ZnCa$_2$O$_3$ (Cmc2$_1$, #36) by SevenNet-l3i5+D3(BJ) (machine-learned potential) -> lowest zone-center optical phonon frequency (negative if imaginary) 119.0 cm^-1
V3Te2 (I4/mmm) by rVV10 -> lowest zone-center optical phonon frequency (negative if imaginary) 45.92 cm^-1
BiSb$_3$Te$_6$ (Pm, #6) by PET-OMat-S+D3(BJ) (machine-learned potential) -> lowest zone-center optical phonon frequency (negative if imaginary) 36.55 cm^-1
ZnNiIrTa (I-4m2, #119) by PET-OMat-S (machine-learned potential) -> lowest zone-center optical phonon frequency (negative if imaginary) 125.9 cm^-1
Al$_2$CuAgSe$_4$ (I-42m, #121) by PET-OMat-S (machine-learned potential) -> lowest zone-center optical phonon frequency (negative if imaginary) 48.10 cm^-1
Co$_3$IrRu (Imm2, #44) by SevenNet-0 (machine-learned potential) -> lowest zone-center optical phonon frequency (negative if imaginary) 68.17 cm^-1
Ba$_2$Ca$_2$SbBiS (I4mm, #107) by SevenNet-0 (machine-learned potential) -> lowest zone-center optical phonon frequency (negative if imaginary) 34.95 cm^-1
Sn$_4$Pt$_2$Ir (R-3m, #166) by GGA-PBEsol -> lowest zone-center optical phonon frequency (negative if imaginary) 51.65 cm^-1
Mn2Fe5 (P-1) by MEAM (force field) -> lowest zone-center optical phonon frequency (negative if imaginary) 110.6 cm^-1
Mo$_4$Nb$_5$ (I4/mmm, #139) by SevenNet-l3i5 (machine-learned potential) -> lowest zone-center optical phonon frequency (negative if imaginary) 95.24 cm^-1
AlGa$_3$Sc$_2$N$_6$ (Cmmm, #65) by PET-OMat-S (machine-learned potential) -> lowest zone-center optical phonon frequency (negative if imaginary) 71.27 cm^-1
CdPb$_2$Te$_3$ (Immm, #71) by PET-OMat-S (machine-learned potential) -> lowest zone-center optical phonon frequency (negative if imaginary) -45.69 cm^-1
Ga$_2$IrRuLa (I-4m2, #119) by MACE-MPA-0 (machine-learned potential) -> lowest zone-center optical phonon frequency (negative if imaginary) 68.44 cm^-1
ordered HfS$_{0.5}$Se$_{1.5}$ (P2$_1$/m, #11) by MACE-MPA-0+D3(BJ) (machine-learned potential) -> lowest zone-center optical phonon frequency (negative if imaginary) 38.59 cm^-1
ordered Ta$_{1.5}$Nb$_{0.5}$Mo (P4/mmm, #123) by PET-OMat-S (machine-learned potential) -> lowest zone-center optical phonon frequency (negative if imaginary) 60.98 cm^-1
SnNb$_4$Se$_8$ (F-43m, #216) by PET-OMAD-S (machine-learned potential) -> lowest zone-center optical phonon frequency (negative if imaginary) 65.51 cm^-1
GaCuBeSe$_3$ (Cm, #8) by PET-OMAD-S+D3(BJ) (machine-learned potential) -> lowest zone-center optical phonon frequency (negative if imaginary) 63.99 cm^-1
Fe2Pd8Au (C2/m) by GGA-PBEsol -> lowest zone-center optical phonon frequency (negative if imaginary) 98.52 cm^-1
Zn$_2$AuTi (Fm-3m, #225) by PET-OMAD-S (machine-learned potential) -> lowest zone-center optical phonon frequency (negative if imaginary) 124.7 cm^-1
Cu$_2$Au$_3$Pd$_3$ (Immm, #71) by PET-MAD-S 1.6 (machine-learned potential) -> lowest zone-center optical phonon frequency (negative if imaginary) 70.46 cm^-1
ZrNb2VN4 (Imm2) by MACE-MPA-0 (machine-learned potential) -> lowest zone-center optical phonon frequency (negative if imaginary) 97.87 cm^-1
BaZn2Al (R3m) by GGA-PBEsol -> lowest zone-center optical phonon frequency (negative if imaginary) 57.06 cm^-1
Ni2AgCu5 (Pmm2) by SevenNet-0 (machine-learned potential) -> lowest zone-center optical phonon frequency (negative if imaginary) 53.41 cm^-1
GaCs$_3$F$_6$ (R-3, #148) by GGA-PBEsol -> lowest zone-center optical phonon frequency (negative if imaginary) 37.46 cm^-1
Al$_2$NiPtCo$_2$ (P4mm, #99) by MACE-MPA-0 (machine-learned potential) -> lowest zone-center optical phonon frequency (negative if imaginary) 101.5 cm^-1
CoSrSeO$_6$ (P312, #149) by MACE-MPA-0 (machine-learned potential) -> lowest zone-center optical phonon frequency (negative if imaginary) 110.4 cm^-1
Pt2ZnGe2 (P-3m1) by GGA-PBEsol -> lowest zone-center optical phonon frequency (negative if imaginary) 44.19 cm^-1
Zr3NbBi (C2/m) by GGA-PBEsol -> lowest zone-center optical phonon frequency (negative if imaginary) 49.53 cm^-1
Co$_3$Rh (P4/mmm, #123) by GGA-PBEsol -> lowest zone-center optical phonon frequency (negative if imaginary) 131.5 cm^-1
CrSnAgSe$_3$ (Cmcm, #63) by PET-OMat-S (machine-learned potential) -> lowest zone-center optical phonon frequency (negative if imaginary) 27.78 cm^-1
Zn$_3$AuMg$_4$ (R-3m, #166) by PET-MAD-S 1.6 (machine-learned potential) -> lowest zone-center optical phonon frequency (negative if imaginary) 53.10 cm^-1
ScRuNiZn (F-43m) by GGA-PBEsol -> lowest zone-center optical phonon frequency (negative if imaginary) 159.7 cm^-1